scalar-relativistic r²SCAN predicts that the Lu + Ta system (two neutral atoms in free space) (lowest-energy state found, with respect to the isolated atoms) (remark: not checked against measurements; lacks spin-orbit coupling, which matters here) has an interaction energy (1.1 Å apart) of 152.6 eV, an interaction energy (1.2 Å apart) of 93.77 eV, an interaction energy (1.3 Å apart) of 58.31 eV, an interaction energy (1.4 Å apart) of 35.92 eV, an interaction energy (1.5 Å apart) of 21.48 eV and an interaction energy (1.6 Å apart) of 12.44 eV.

scalar-relativistic ωB97M-V predicts that the Hf + Tl system (two neutral atoms in free space) (lowest-energy state found, with respect to the isolated atoms) (remark: not checked against measurements; lacks spin-orbit coupling, which matters here) has an interaction energy (2 Å apart) of 4.902 eV, an interaction energy (2.2 Å apart) of 1.500 eV, an interaction energy (2.4 Å apart) of -0.076 eV and an interaction energy (2.6 Å apart) of -0.828 eV.